Computed values

GGA-PBEsol gives ZrCdGa<sub>2</sub> [#123] a Θ<sub>D</sub> (elastic) of 336.1 K.
GGA-PBEsol predicts that Pt<sub>8</sub>Cu [#139] has a bulk elastic modulus of 276 GPa.
LDA gives YMoPb [#129] a near-Fermi-level density of states (DOS, window half-width ≈ 0.2 eV) of 0.999 states/eV per atom.
r²SCAN gives ordered In<sub>0.25</sub>Ga<sub>0.5</sub>Al<sub>0.25</sub>P [#38] a mean atomic volume of 21.6 Å^3/atom.
GGA-PBEsol gives LiSr<sub>2</sub>NSe [#123] a wavenumber of the lowest-lying optical phonon at the Brillouin zone centre (negative if imaginary) of 50.54 1/cm, a threshold energy for strong absorption (10 per micrometer) of 2.098 eV, an optical reflectance for 589 nm light of 25.81 %, a RI at 589 nm of 2.981, an extinction coefficient at 589 nm of 0.473 and a RI at 193 nm of 1.779.
GGA-PBEsol predicts that Ir<sub>4</sub>NiSi<sub>2</sub> [#166] (remark: without LO-TO splitting) has a highest Γ-point phonon frequency of 362 1/cm.
MACE-MPA-0 (machine-learned potential) gives Ag<sub>3</sub>Al<sub>2</sub>GaO<sub>6</sub> [#12] a Voigt–Reuss–Hill shear modulus of 64.08 GPa, a Hill-averaged Young's modulus of 168.3 GPa, a highest Γ-point phonon frequency of the simulation cell of 635.8 1/cm, an AgAlO<sub>2</sub>–AgGaO<sub>2</sub> mixing energy (R-3m endmembers as reference) of 3.750 meV per atom, a Poisson's ratio ν<sub>H</sub> in the Hill approximation of 0.314 and a longitudinal acoustic velocity (polycrystalline average) of 6.096 km/s.
WC predicts that Pt2Rh [P-3m1] has a calculated VBM–CBM gap of 0.00 eV.
r2SCAN+D3(BJ) gives SiP (silicon phosphide) [#160] a lattice parameter a of 3.504 Å, a cell length c of 22.86 Å, a density ρ of 2.421 g/cm³, an average nearest-neighbor distance ⟨d<sub>NN</sub>⟩ of 2.254 Å, a smallest first-neighbour distance of phosphorus of 2.254 Å and a maximum distance from P to its first-shell neighbors of 2.254 Å. As measured, SiP (Cmc21) has a density of 2.4 g/cm³ (powder).
DD-RSH-CAM predicts that ZnSiN<sub>2</sub> (zinc silicon nitride) [#122] (at 3 GPa) has a calculated VBM–CBM gap of 5.36 eV.
mBEEF predicts that Ag<sub>2</sub>B [#225] has a near-Fermi-level density of states (DOS, window half-width ≈ 0.4 eV) of 0.383 states/eV per atom.
PBEsol on HSE06 bands+SOC predicts that InBN<sub>2</sub> [#115] (at 1.5 GPa) has a direction-averaged μ<sub>e</sub> at 300 K of 699.0 cm²/(V s), a μ<sub>n</sub> (⊥ c, T = 300 K) of 714.6 cm²/(V s), an electron mobility μ<sub>e</sub> in the c direction at 300 K of 667.8 cm²/(V s), a direction-averaged hole drift mobility at 300 K of 84.15 cm²/(V s), a hole mobility in the ab plane at 300 K of 86.25 cm²/(V s) and a μ<sub>h</sub>,c (300 K) of 79.95 cm²/(V s).